Calculated properties

TlFeCl₆ (thallium iron chloride) (R3̄) by r2SCAN+U+rVV10 => formation energy -0.90 eV per atom